Relaxed structures from a DFT study of the etch step (*Si)2SiCl2 + Cl2(g) → (*Si)SiCl3 + *SiCl (Cl2 breaking the Si-Si back bond; once the site has reacted with 1 Cl2) on Si0.5Ge0.5(100)-(2×1), with one Cl on each dimer atom

They can include metastable forms, forms that only their symmetry keeps from distorting, and reference structures, such as a clean host or a free molecule. Many lattices were held, and may come from another functional. Learned potentials proposed many of the starting structures, and made any amorphous part.

A slab (12 Cl, 28 Ge, 16 H and 28 Si atoms), relaxed in r2SCAN+rVV10 with the first 32 atoms held:
84
Lattice="11.0667 0 0 0 11.0667 0 0 0 27.5" pbc="T T F"
H 3.596 0.844 6.008
H 9.13 0.837 6.005
H 4.705 1.918 6.013
H 10.255 1.961 6.027
H 0.814 3.578 6.035
H 6.37 3.603 6.013
H 1.926 4.693 6.019
H 7.489 4.716 6.039
H 9.122 6.337 6.039
H 3.593 6.367 6
H 4.722 7.495 6.027
H 10.248 7.492 6.04
H 0.82 9.111 6.042
H 6.348 9.117 6.04
H 1.931 10.231 6.012
H 7.464 10.232 6.009
Ge 2.767 0 6.954
Ge 8.3 0 6.954
Si 0 2.767 6.954
Ge 5.533 2.767 6.954
Ge 2.767 5.533 6.954
Si 8.3 5.533 6.954
Si 0 8.3 6.954
Si 5.533 8.3 6.954
Si 1.383 1.383 8.337
Ge 6.917 1.383 8.337
Si 4.15 4.15 8.337
Ge 9.683 4.15 8.337
Si 1.383 6.917 8.337
Si 6.917 6.917 8.337
Ge 4.15 9.683 8.337
Ge 9.683 9.683 8.337
Si 2.725 2.794 9.663
Si 0.043 5.52 9.685
Ge 5.538 5.534 9.722
Ge 2.757 8.286 9.735
Si 8.28 8.285 9.7
Si 5.523 11.052 9.718
Ge 0 0.047 9.763
Ge 8.334 2.749 9.779
Ge 4.082 1.371 11.03
Ge 9.703 6.888 11.041
Si 1.351 4.122 11.074
Si 6.957 4.177 11.065
Si 1.41 9.709 11.067
Ge 6.885 9.654 11.135
Si 9.721 1.417 11.219
Ge 4.152 6.922 11.21
Ge 5.572 2.753 12.348
Si 8.269 5.559 12.411
Ge 0.125 8.267 12.426
Si 2.67 0.016 12.455
Ge 2.726 5.43 12.549
Si 0.019 2.836 12.556
Si 5.503 8.323 12.63
Ge 8.349 11.036 12.564
Si 9.793 9.568 13.801
Si 1.351 1.407 13.885
Ge 6.886 1.408 13.906
Ge 4.226 4.065 13.886
Ge 9.652 4.268 13.925
Si 6.907 6.844 13.867
Si 4.074 9.827 13.866
Ge 1.398 6.85 14.032
Ge 8.759 7.819 15.044
Si 5.07 0.461 15.108
Ge 3.329 2.174 15.135
Ge 7.73 3.344 15.146
Si 6.003 5.047 15.122
Si 10.971 11.062 15.119
Si 10.5 6.116 15.233
Ge 3.03 8.214 15.366
Cl 5.179 7.987 15.976
Cl 9.298 0.554 16.174
Cl 0.245 2.956 16.551
Cl 1.19 10.469 16.602
Cl 5.596 0.042 17.037
Cl 5.489 5.177 17.098
Cl 8.259 8.398 17.074
Cl 3.274 2.587 17.263
Cl 8.014 3.145 17.292
Cl 10.659 5.933 17.26
Cl 2.414 7.796 17.414
Cl 0.137 2.662 18.513

A slab (12 Cl, 28 Ge, 16 H and 28 Si atoms), relaxed in r2SCAN+rVV10 with the first 32 atoms held:
84
Lattice="11.0667 0 0 0 11.0667 0 0 0 27.5" pbc="T T F"
H 3.596 0.844 6.008
H 9.13 0.837 6.005
H 4.705 1.918 6.013
H 10.255 1.961 6.027
H 0.814 3.578 6.035
H 6.37 3.603 6.013
H 1.926 4.693 6.019
H 7.489 4.716 6.039
H 9.122 6.337 6.039
H 3.593 6.367 6
H 4.722 7.495 6.027
H 10.248 7.492 6.04
H 0.82 9.111 6.042
H 6.348 9.117 6.04
H 1.931 10.231 6.012
H 7.464 10.232 6.009
Ge 2.767 0 6.954
Ge 8.3 0 6.954
Si 0 2.767 6.954
Ge 5.533 2.767 6.954
Ge 2.767 5.533 6.954
Si 8.3 5.533 6.954
Si 0 8.3 6.954
Si 5.533 8.3 6.954
Si 1.383 1.383 8.337
Ge 6.917 1.383 8.337
Si 4.15 4.15 8.337
Ge 9.683 4.15 8.337
Si 1.383 6.917 8.337
Si 6.917 6.917 8.337
Ge 4.15 9.683 8.337
Ge 9.683 9.683 8.337
Si 2.73 2.791 9.661
Si 0.032 5.537 9.689
Ge 5.535 5.538 9.725
Ge 2.759 8.282 9.734
Si 8.281 8.289 9.707
Si 5.542 11.043 9.707
Ge 11.061 0.042 9.766
Ge 8.32 2.753 9.779
Ge 4.11 1.359 11.003
Si 1.343 4.128 11.05
Si 6.943 4.179 11.075
Ge 9.699 6.91 11.07
Si 1.405 9.694 11.062
Ge 6.89 9.656 11.15
Si 9.689 1.4 11.214
Ge 4.171 6.946 11.218
Ge 5.564 2.738 12.36
Si 8.247 5.572 12.42
Si 2.725 11.044 12.401
Si 11.061 2.826 12.498
Ge 2.717 5.454 12.508
Ge 0.111 8.311 12.479
Ge 8.316 11.042 12.615
Si 5.528 8.339 12.672
Si 1.402 1.399 13.719
Ge 4.208 4.096 13.84
Ge 9.634 4.244 13.87
Si 6.934 6.866 13.934
Si 9.772 9.611 13.891
Si 4.088 9.839 13.909
Ge 6.841 1.414 13.979
Ge 1.429 6.858 14.023
Si 0.045 0.058 15.052
Ge 3.203 2.255 15.067
Si 5.967 5.052 15.112
Ge 8.85 7.768 15.132
Si 4.961 0.545 15.179
Ge 7.722 3.371 15.161
Si 10.575 6 15.198
Ge 3.08 8.188 15.398
Cl 5.25 8.06 16.072
Cl 9.893 1.189 16.227
Cl 1.308 10.27 16.434
Cl 2.475 2.754 17.046
Cl 5.296 5.099 17.049
Cl 10.85 5.381 17.12
Cl 5.365 0.203 17.154
Cl 8.446 8.365 17.181
Cl 7.964 3.204 17.323
Cl 2.44 7.622 17.412
Cl 0.656 0.807 19.633
Cl 2.483 0.025 19.66

A slab (12 Cl, 28 Ge, 16 H and 28 Si atoms), relaxed in r2SCAN+rVV10 with the first 32 atoms held:
84
Lattice="11.0667 0 0 0 11.0667 0 0 0 27.5" pbc="T T F"
H 3.596 0.844 6.008
H 9.13 0.837 6.005
H 4.705 1.918 6.013
H 10.255 1.961 6.027
H 0.814 3.578 6.035
H 6.37 3.603 6.013
H 1.926 4.693 6.019
H 7.489 4.716 6.039
H 9.122 6.337 6.039
H 3.593 6.367 6
H 4.722 7.495 6.027
H 10.248 7.492 6.04
H 0.82 9.111 6.042
H 6.348 9.117 6.04
H 1.931 10.231 6.012
H 7.464 10.232 6.009
Ge 2.767 0 6.954
Ge 8.3 0 6.954
Si 0 2.767 6.954
Ge 5.533 2.767 6.954
Ge 2.767 5.533 6.954
Si 8.3 5.533 6.954
Si 0 8.3 6.954
Si 5.533 8.3 6.954
Si 1.383 1.383 8.337
Ge 6.917 1.383 8.337
Si 4.15 4.15 8.337
Ge 9.683 4.15 8.337
Si 1.383 6.917 8.337
Si 6.917 6.917 8.337
Ge 4.15 9.683 8.337
Ge 9.683 9.683 8.337
Si 2.731 2.79 9.662
Si 0.033 5.535 9.688
Ge 5.534 5.538 9.725
Ge 2.759 8.283 9.734
Si 8.281 8.289 9.707
Si 5.541 11.043 9.707
Ge 11.06 0.043 9.766
Ge 8.319 2.754 9.78
Ge 4.11 1.359 11.006
Si 1.344 4.126 11.053
Si 6.94 4.178 11.077
Ge 9.7 6.908 11.066
Si 1.406 9.696 11.06
Ge 6.888 9.656 11.149
Si 9.688 1.401 11.214
Ge 4.171 6.945 11.218
Ge 5.563 2.737 12.367
Si 8.247 5.572 12.417
Si 2.724 11.045 12.403
Si 11.063 2.821 12.501
Ge 2.719 5.452 12.512
Ge 0.112 8.309 12.47
Ge 8.314 11.043 12.613
Si 5.527 8.338 12.672
Si 1.4 1.391 13.728
Ge 4.204 4.09 13.849
Ge 9.64 4.247 13.867
Si 6.933 6.862 13.932
Si 9.767 9.602 13.877
Si 4.091 9.841 13.909
Ge 6.843 1.413 13.986
Ge 1.43 6.865 14.018
Si 0.032 0.043 15.047
Ge 3.198 2.248 15.08
Si 5.969 5.049 15.115
Ge 8.847 7.767 15.126
Si 4.963 0.542 15.186
Ge 7.731 3.374 15.16
Si 10.578 6.008 15.19
Ge 3.084 8.187 15.396
Cl 5.258 8.05 16.062
Cl 9.848 1.163 16.197
Cl 1.267 10.249 16.45
Cl 2.472 2.728 17.064
Cl 5.296 5.095 17.051
Cl 10.862 5.393 17.109
Cl 5.362 0.192 17.159
Cl 8.444 8.372 17.172
Cl 7.969 3.217 17.335
Cl 2.457 7.619 17.412
Cl 10.438 2.713 19.325
Cl 0.915 2.52 20.574

A slab (12 Cl, 28 Ge, 16 H and 28 Si atoms), relaxed in r2SCAN+rVV10 with the first 32 atoms held:
84
Lattice="11.0667 0 0 0 11.0667 0 0 0 27.5" pbc="T T F"
H 3.596 0.844 6.008
H 9.13 0.837 6.005
H 4.705 1.918 6.013
H 10.255 1.961 6.027
H 0.814 3.578 6.035
H 6.37 3.603 6.013
H 1.926 4.693 6.019
H 7.489 4.716 6.039
H 9.122 6.337 6.039
H 3.593 6.367 6
H 4.722 7.495 6.027
H 10.248 7.492 6.04
H 0.82 9.111 6.042
H 6.348 9.117 6.04
H 1.931 10.231 6.012
H 7.464 10.232 6.009
Ge 2.767 0 6.954
Ge 8.3 0 6.954
Si 0 2.767 6.954
Ge 5.533 2.767 6.954
Ge 2.767 5.533 6.954
Si 8.3 5.533 6.954
Si 0 8.3 6.954
Si 5.533 8.3 6.954
Si 1.383 1.383 8.337
Ge 6.917 1.383 8.337
Si 4.15 4.15 8.337
Ge 9.683 4.15 8.337
Si 1.383 6.917 8.337
Si 6.917 6.917 8.337
Ge 4.15 9.683 8.337
Ge 9.683 9.683 8.337
Si 2.744 2.795 9.653
Ge 5.52 5.539 9.724
Si 0.034 5.574 9.666
Si 8.26 8.309 9.686
Si 5.542 11.032 9.743
Ge 0.006 0.026 9.765
Ge 8.351 2.703 9.774
Ge 2.737 8.286 9.762
Ge 4.049 1.323 11.037
Si 6.932 4.12 11.004
Si 1.43 4.24 10.989
Ge 9.68 6.951 11.023
Si 1.362 9.683 11.124
Si 9.74 1.366 11.238
Ge 4.153 6.945 11.239
Ge 6.93 9.645 11.2
Ge 5.576 2.684 12.317
Si 0.103 2.907 12.322
Si 8.257 5.528 12.271
Ge 11.063 8.338 12.538
Si 2.654 11.023 12.513
Ge 2.742 5.49 12.628
Si 5.528 8.308 12.676
Ge 8.413 10.967 12.718
Si 1.431 1.611 13.738
Ge 9.688 4.232 13.662
Si 6.905 6.691 13.767
Ge 6.86 1.338 13.911
Ge 4.305 4.038 13.858
Si 4.104 9.804 13.947
Ge 1.253 6.916 14.054
Si 9.716 9.472 14.176
Cl 10.738 1.404 14.898
Ge 7.904 3.236 14.977
Ge 3.296 2.255 15.119
Si 6.165 4.879 15.088
Ge 8.637 7.532 15.101
Si 5.017 0.503 15.181
Si 10.485 5.883 15.172
Cl 4.245 6.742 15.295
Ge 2.798 8.372 15.428
Si 10.619 9.97 16.349
Cl 1.421 10.82 16.637
Cl 0.033 5.04 16.927
Cl 7.568 7.996 16.948
Cl 8.488 2.938 17.04
Cl 5.491 0.068 17.118
Cl 2.777 2.858 17.13
Cl 5.888 4.954 17.124
Cl 10.874 8.221 17.391
Cl 9.234 10.979 17.417
Cl 3.096 8.412 17.589

A slab (12 Cl, 28 Ge, 16 H and 28 Si atoms), relaxed in r2SCAN+rVV10 with the first 32 atoms held:
84
Lattice="11.0667 0 0 0 11.0667 0 0 0 27.5" pbc="T T F"
H 3.596 0.844 6.008
H 9.13 0.837 6.005
H 4.705 1.918 6.013
H 10.255 1.961 6.027
H 0.814 3.578 6.035
H 6.37 3.603 6.013
H 1.926 4.693 6.019
H 7.489 4.716 6.039
H 9.122 6.337 6.039
H 3.593 6.367 6
H 4.722 7.495 6.027
H 10.248 7.492 6.04
H 0.82 9.111 6.042
H 6.348 9.117 6.04
H 1.931 10.231 6.012
H 7.464 10.232 6.009
Ge 2.767 0 6.954
Ge 8.3 0 6.954
Si 0 2.767 6.954
Ge 5.533 2.767 6.954
Ge 2.767 5.533 6.954
Si 8.3 5.533 6.954
Si 0 8.3 6.954
Si 5.533 8.3 6.954
Si 1.383 1.383 8.337
Ge 6.917 1.383 8.337
Si 4.15 4.15 8.337
Ge 9.683 4.15 8.337
Si 1.383 6.917 8.337
Si 6.917 6.917 8.337
Ge 4.15 9.683 8.337
Ge 9.683 9.683 8.337
Si 2.717 2.791 9.662
Si 0.047 5.523 9.74
Ge 5.533 5.55 9.71
Si 8.285 8.273 9.684
Si 5.486 11.065 9.691
Ge 0.023 0.031 9.767
Ge 8.365 2.732 9.774
Ge 2.748 8.298 9.75
Ge 4.065 1.376 11.035
Si 6.992 4.203 11.002
Ge 6.786 9.586 11.029
Si 1.345 4.052 11.127
Ge 9.741 6.982 11.103
Si 1.437 9.738 11.124
Si 9.738 1.368 11.222
Ge 4.146 6.931 11.211
Ge 5.562 2.825 12.253
Si 8.306 5.561 12.365
Ge 8.202 10.984 12.367
Ge 2.707 5.457 12.529
Si 2.747 11.053 12.539
Ge 0.121 8.435 12.595
Si 0.068 2.682 12.658
Si 5.517 8.3 12.665
Ge 6.846 1.413 13.724
Ge 4.318 4.182 13.809
Ge 9.696 4.228 13.813
Si 9.474 9.635 13.84
Si 6.954 6.798 13.867
Si 4.146 9.816 13.976
Si 1.536 1.334 14.076
Ge 1.435 6.874 14.051
Ge 7.813 3.252 14.988
Si 5.153 0.549 15.132
Ge 3.462 2.361 15.076
Si 6.129 4.992 15.104
Ge 8.79 7.705 15.09
Cl 9.529 0.234 15.152
Si 10.564 5.992 15.173
Ge 3.108 8.139 15.461
Cl 5.296 7.961 16.02
Si 1.084 0.274 16.223
Cl 0.478 9.344 16.175
Cl 6.045 0.139 16.927
Cl 2.815 3.298 16.941
Cl 8.278 2.792 17.053
Cl 5.769 5.075 17.114
Cl 10.816 5.428 17.115
Cl 8.362 8.241 17.147
Cl 2.875 11.011 17.205
Cl 2.608 7.536 17.502
Cl 0.06 1.308 17.626

A slab (12 Cl, 28 Ge, 16 H and 28 Si atoms), relaxed in r2SCAN+rVV10 with the first 32 atoms held:
84
Lattice="11.0667 0 0 0 11.0667 0 0 0 27.5" pbc="T T F"
H 3.596 0.844 6.008
H 9.13 0.837 6.006
H 4.704 1.918 6.013
H 10.255 1.961 6.027
H 0.814 3.578 6.035
H 6.37 3.603 6.013
H 1.926 4.693 6.019
H 7.489 4.716 6.039
H 9.122 6.337 6.039
H 3.593 6.368 6
H 4.722 7.494 6.027
H 10.248 7.492 6.04
H 0.82 9.111 6.042
H 6.348 9.117 6.04
H 1.931 10.231 6.012
H 7.464 10.232 6.009
Ge 2.767 0 6.954
Ge 8.3 0 6.954
Si 0 2.767 6.954
Ge 5.533 2.767 6.954
Ge 2.767 5.533 6.954
Si 8.3 5.533 6.954
Si 0 8.3 6.954
Si 5.533 8.3 6.954
Si 1.383 1.383 8.337
Ge 6.917 1.383 8.337
Si 4.15 4.15 8.337
Ge 9.683 4.15 8.337
Si 1.383 6.917 8.337
Si 6.917 6.917 8.337
Ge 4.15 9.683 8.337
Ge 9.683 9.683 8.337
Si 2.741 2.796 9.643
Ge 5.537 5.521 9.714
Si 0.017 5.592 9.688
Si 8.283 8.303 9.683
Si 5.551 11.04 9.742
Ge 11.063 0.026 9.766
Ge 8.348 2.699 9.786
Ge 2.731 8.283 9.755
Ge 4.061 1.345 11.027
Si 6.929 4.112 11.029
Si 1.403 4.214 10.976
Ge 9.661 6.967 11.091
Si 1.335 9.663 11.116
Ge 4.181 6.94 11.195
Ge 6.997 9.678 11.174
Si 9.723 1.347 11.255
Si 0.081 2.878 12.329
Si 8.228 5.513 12.333
Ge 5.553 2.708 12.362
Si 2.679 10.998 12.435
Ge 2.746 5.486 12.544
Si 5.619 8.298 12.574
Ge 11.027 8.4 12.622
Ge 8.414 10.979 12.798
Si 1.466 1.566 13.67
Ge 9.679 4.198 13.708
Si 6.897 6.739 13.835
Si 4.215 9.765 13.757
Ge 4.251 4.102 13.869
Ge 6.836 1.362 13.976
Ge 1.296 6.867 13.959
Si 9.704 9.54 14.369
Cl 10.922 1.366 14.995
Ge 3.283 2.244 15.047
Ge 7.839 3.292 15.041
Si 4.948 0.464 15.143
Si 6.051 4.956 15.133
Ge 2.815 8.404 15.088
Si 10.56 5.864 15.15
Ge 8.712 7.475 15.154
Cl 1.882 10.147 16.054
Cl 3.865 7.467 16.71
Si 10.113 10.128 16.72
Cl 2.583 2.651 17.048
Cl 0.044 5.127 16.968
Cl 8.104 10.506 16.964
Cl 5.07 0 17.129
Cl 8.417 2.899 17.088
Cl 5.524 4.816 17.109
Cl 7.739 7.269 17.104
Cl 10.701 8.387 17.637
Cl 10.905 0.473 17.979
